1. a-InGaZnO4 at a low density of 4.75 g/cm³, In atom (neighbours O at 2.02, 2.04, 2.10, 2.17 and 2.39 Å; nearest metal Zn at 2.95 Å; 4.6 Å from the defect) at interstitial H (charge 0; as H on metal; nearest metals In at 1.8 Å, Ga at 3.0 Å, Ga at 3.6 Å, Zn at 3.6 Å and Zn at 4.3 Å): LAK on r2SCAN geometries (remark: a learned potential made the glass; the structure isn't a minimum in HSE06; the isotropic part lacks core polarization; this form is never the stable one in HSE06) a_iso(¹¹⁵In) -76.7 MHz, smallest-magnitude eigenvalue of the In-115 hyperfine matrix -67.1 MHz, principal value of A(¹¹⁵In) with the second-largest magnitude -80.8 MHz, principal hyperfine parameter A_ii of ¹¹⁵In (largest in magnitude) -82.2 MHz